Calculated properties

compound; space group; system; method; result
NbMo2CrN4; P3m1; -; r²SCAN; DOS within ~0.4 eV of E_F 0.500 states/eV per atom
Rh4Ir; R-3m; Pd dopant on a Rh site (next to 3 Ir and 9 Rh), sublattice concentration 1/28; r²SCAN; DOS within ~0.4 eV of E_F 1.247 states/eV per atom
Fe6CoGe; P4/mmm; Ga substituting for Co, 1 in 4; r²SCAN; "DOS within ~0.4 eV of E_F 0.573 states/eV per atom; spin polarization near E_F -42.45 %; total spin moment per cell 68.4 μ_B; largest atomic spin magnetic moment 2.826 μ_B"
NiPdGe; P4/nmm; -; N12; DOS within ~0.4 eV of E_F 0.237 states/eV per atom
ordered InP0.5As0.5; P4/mmm; Se dopant on an As site, sublattice concentration 1/8; r²SCAN; DOS within ~0.4 eV of E_F 0.444 states/eV per atom
Bi3Se3O; P6_3/m; neutral Se-site vacancy, supercell of 28 atoms; vdW-DF3-opt2; DOS within ~0.4 eV of E_F 0.289 states/eV per atom
NbTa2B6; P-31m; neutral Ta-site vacancy, supercell of 27 atoms; TPSS; DOS within ~0.4 eV of E_F 0.234 states/eV per atom
TiMo3Ge7Si; Pm; neutral Ti-on-Mo antisite (site 3 of 3), 24-atom cell; HSE06; DOS within ~0.4 eV of E_F 0.345 states/eV per atom